orthorhombic Ag$_2$AlS$_4$Sr [I222]; r²SCAN; states at the Fermi level: 0.37 per eV per atom
cubic BaNbO$_6$SrZr [F$\bar{4}$3m]; r²SCAN; wavelength (dip in reflectance): 670 nm; reflectance (dip in reflectance): 0.0 %
triclinic Gd$_4$O$_{12}$Zr$_3$ [P$\bar{1}$]; r²SCAN; electron density of states mass: 2.7 m_e; effective density of conduction states at 300 K: 1.1e+20 per cm³; distance to the next conduction band of its spin: 0.09 eV; hole mass: 6.9 m_e; hole density of states mass: 5.9 m_e; effective density of valence states at 300 K: 3.6e+20 per cm³
orthorhombic B$_4$Ir$_5$Sr$_2$ [Fmmm]; r²SCAN; interband ε2 (3 eV): 11; interband ε2 (5 eV): 7.8